{"compound": "Ba₃Se₂Br₂", "space_group": "C2/m, #12", "method": "r2SCAN+rVV10", "calculated band gap [eV]": 2.9}